DFT results

[DFT (r2SCAN)] alpha-quartz SiO2 (space group P3221), substitutional P impurity at the Si site next to a substitutional B impurity at the Si site, overall spin moment 1 μB when the defect charge is +1, 0 μB when it is 0, metastable arrangement when it is 0 (remark: such energies were too low in their lab check): vertical optical emission energy, conduction band to defect, charge +1 before capture = 5.52 eV, vertical photoionization energy for hole emission from charge state +1 = 1.08 eV